bulk α-PbO2-type (Pbcn) TiO2 was studied in r2SCAN+rVV10 (remark: not checked against measurements; these methods wrongly put other TiO2 phases below rutile), where its relative energy with respect to the bulk rutile phase (P42/mnm) equals -26.6 meV per cation.